Calculated properties

With TASK, we obtain for missing O atom with 2 H atoms added, near the boundary of amorphous Al₂O₃ on amorphous SiO₂ (5.2 Å into the amorphous Al2O3 from interface 1) (remark: one site in one model; a metastable level in HSE06; the passivant doesn't stay bonded at the defect; includes a wider rearrangement of the stack; an unsure charge correction; the same calculation in HSE06 missed its lab check) a +4/+3 CTL referenced to the VBM of amorphous Al₂O₃ of 3.48 eV.